{"formula": "ScCu₄As₂", "sg": "P4₂/mnm", "xc": "HSE06", "calculated E_g [eV]": 0.00}